We ran r2SCAN+rVV10 on HgF<sub>2</sub>·H<sub>2</sub>O (P-1) and found that its shear modulus G is 16 GPa and its E is 42 GPa.
We ran r2SCAN+U+rVV10 on NbMo<sub>3</sub>O<sub>11</sub> (P2<sub>1</sub>/m) and found that its shear modulus G is 26 GPa and its E is 67 GPa.
We ran DFT (r2SCAN) on SrRu<sub>2</sub>Si<sub>2</sub> (I4/mmm) and found that its shear modulus G is 68 GPa and its E is 158 GPa.
We ran DFT (r2SCAN) on PtSi<sub>2</sub> (Pnnm) and found that its shear modulus G is 79 GPa and its E is 203 GPa.
When Li<sub>3</sub>Zn<sub>4</sub>NbS<sub>8</sub> (P-4) is calculated with DFT (r2SCAN), the shear modulus G is 21 GPa and the E is 54 GPa.
When zircon-type CaCrO<sub>4</sub> is calculated with DFT (r2SCAN), the shear modulus G is 31 GPa and the E is 82 GPa.
We ran r2SCAN+rVV10 on IrSbTe (P2<sub>1</sub>3) and found that its shear modulus G is 91 GPa and its E is 224 GPa.
When Li3Ga3As4O12 (P21212) is calculated with DFT (r2SCAN), the shear modulus G is 20 GPa and the E is 53 GPa.